DFT results

formula	space group	system	functional	remark	result
RbSO2H	C2/m	Ba substituting for Rb (5-fold site), 1 in 8	r2SCAN meta-GGA	-	net μ_spin per cell 1 μB; largest local spin magnetic moment μ_spin 0.320 μB
TaNbZn6	Pmm2	-	SevenNet-l3i5 (machine-learned potential)	-	mean atomic volume 16 A^3/atom
IrBiO4	-	(001) thin film, roughly 7 angstroms thick, using the ordered phase's crystallographic axes, outermost bismuth atoms replaced by phosphorus	HSE06 hybrid DFT	-	calculated energy band gap 0.6 eV
BrCl	Cmcm, orthorhombic	-	r2SCAN+D3(BJ)	-	orientationally averaged effective hole mass (harmonic average) 1.591 m_0; G_Hill 6.70 GPa; E_VRH 16.84 GPa; VRH Poisson's ratio 0.257
NbGe	-	(001) thin film, approx. thickness 10 Å, Mn instead of the outermost Nb	HSE06 hybrid DFT	doubtful: the result may owe much to the strain of another method's geometry	work function 4.2 eV
La3Ni2Ge2	Immm	-	DFT (PBEsol)	-	density of states N(E) averaged over approximately EF ± 0.2 eV 0.918 states/eV per atom
YHf5N6 (010) surface	C2/m, monoclinic	4.8 Å thick film	r2SCAN meta-GGA	-	surface energy σ 3.4 J/m2
Li2TlI3	P-4m2, tetragonal	neutral V_I defect (4-fold site), calculated in a cell of 48 atoms	HSE06 hybrid DFT	-	calculated maximum bandgap in the neighbourhood of the Fermi energy 3.655 eV
Sc2SnO2	I4/mmm, tetragonal	-	WC	-	calculated energy band gap 0.0 eV
CaCuO2	P4/mmm, tetragonal	Te_Cu defect, 1 in every 8 substituted	rev-vdW-DF2+U	-	density of states N(E) averaged over approximately EF ± 0.4 eV 0.133 states/eV per atom
LaPdAuSn2	P4/nmm, tetragonal	neutral Sn_Pd defect, calculated in a cell of 30 atoms	HSE06 hybrid DFT	-	density of states N(E) averaged over approximately EF ± 0.4 eV 0.324 states/eV per atom
La3Y3ScSe8	R-3m, rhombohedral	neutral V_Y defect, supercell size: 30 atoms, reference: pure elements	PET-OMat-S (machine-learned potential)	-	formation enthalpy 1.8 eV
ZrMoSi	Pnma, orthorhombic	W_Mo defect, 12.5% W doping	r2SCAN meta-GGA	-	lattice parameter a 6.977 Å; b 3.530 Å; unit cell dimension c 8.218 Å; avg. dopant–NN distance (6 neighbors) 2.636 Å; ΔV/V (per-atom volumes) -0.012 %
Ge3N4	-	(0001) thin film, approx. thickness 8 Å, As instead of the outermost N	DFT (PBEsol)	-	IP 5.6 eV
Y2PbTe4 (001) surface	C2/m, monoclinic	6.8 Å thick film	HSE12+SOC	-	electron affinity χ 5.2 eV
Rb2CoO3	Cmce	-	r2SCAN meta-GGA	not the ground state	largest local spin magnetic moment μ_spin 3.019 μB
Cd4ZnSTe4	R3m	Sb substituting for Te (site 1 of 4), 1 in 16	DFT (PBEsol)	doubtful: the moment doesn't fit the electron count, so bands are partly filled on this k-mesh	net μ_spin per cell 0.556 μB; largest local spin magnetic moment μ_spin 0.128 μB
Cu2Al	-	(001) thin film, thickness t ≈ 11 Å	LDA (VWN)	-	density of states N(E) averaged over approximately EF ± 0.2 eV 0.275 states/eV per atom
TiPd4	I4/m, tetragonal	-	PET-MAD-S 1.6 (machine-learned potential)	-	mean atomic volume 15 A^3/atom
Co3Ni2 (10-11) surface	R-3m, rhombohedral	6.3 Å thick film	DFT-LDA	-	magnetic moment 1.3 μ_B/atom
Pd4As	P-421c, tetragonal	-	DFT (PBEsol)	-	C33 210.6 GPa; C44 35.25 GPa; VRH Poisson's ratio 0.396; longitudinal wave velocity of the polycrystalline aggregate 4.593 km s⁻¹; transverse acoustic velocity vT in polycrystalline form 1.903 km s⁻¹; elastic-constant Debye temperature TD 259.4 K
In3Sn	Pm-3m, cubic	neutral V_In defect, In-rich limit, 32-atom supercell	PET-MAD-S 1.6 (machine-learned potential)	-	formation enthalpy 0.2 eV
WPd3	I4/mmm, tetragonal	Li_Pd defect (site 2 of 2), 16.7% Li doping	r2SCAN meta-GGA	-	density of states N(E) averaged over approximately EF ± 0.4 eV 0.690 states/eV per atom
BaIrO3 (10-10) surface	P63mc, hexagonal	9.9 Å thick film	r2SCAN+D3(BJ)	-	work function 2.9 eV
LaNi4Cu	P-6m2, hexagonal	neutral La_i defect, supercell size: 36 atoms, reference: pure elements	DFT (PBEsol)	-	formation enthalpy 3.1 eV
Ba3RuCu2O9	P-3m1, trigonal	neutral V_O defect (next to 1 Cu and 1 Ru), calculated in a cell of 30 atoms	r2SCAN+rVV10	doubtful: the cells may be in different spin or electronic states, so their differences needn't come from the stated change	DOS spin polarization near EF 59.03 %; net μ_spin per cell 5.043 μB
Rb2VF2Br4 (101) surface	I4/mmm, tetragonal	11.6 Å thick film	HSE03	-	electron affinity χ 4.8 eV
ordered Sc0.25In0.5Al0.25N (11-20) surface	R3m, rhombohedral	6.3 Å thick film	vdW-DF3-opt2	-	work function 4.8 eV
Hf5C4N	C2/m	neutral N-on-C antisite (site 2 of 2), 30-atom cell	BEEF-vdW	-	density of states N(E) averaged over approximately EF ± 0.4 eV 0.178 states/eV per atom
Pb6Se5Te	P-3m1	(10-10) surface, 3.8 Å film	HSEsol	-	calculated energy band gap 1.2 eV
Ti5Mo3	Pmm2, orthorhombic	neutral Mo_Ti defect (site 4 of 4), Mo-rich limit, 32-atom supercell	r2SCAN+SOC	doubtful: it includes the strain energy of another functional's geometry	formation enthalpy -0.2 eV
FePt5Zn4	P4/mmm, tetragonal	-	DFT (PBEsol)	-	density of states N(E) averaged over approximately EF ± 0.2 eV 0.371 states/eV per atom; DOS spin polarization near EF -32.12 %; largest local spin magnetic moment μ_spin 3.036 μB